Computed values

compound  functional  remark  log10 of the doping limit per cm³
SnSe doped to 10^20.42 cm⁻³ with sodium and grown at 700 °C with the anion chemical potential a fraction 0.7 of the way from the anion-poor to the anion-rich limit  Ours   (r²SCAN)  in holes, at the solubility limit  20.64
GaAs doped to 10^20.6 cm⁻³ with beryllium and grown at 1000 °C with the anion chemical potential a fraction 0.67 of the way from the anion-poor to the anion-rich limit  HSE (33% exact exchange) defect and phase energies in mass action  in holes, at the solubility limit  20.12
gallium-doped germanium grown at 825 °C with a dopant concentration of 10^20.08 cm⁻³  VASP (PBEsol with hybrid band edges)  in holes, at the solubility limit  20.61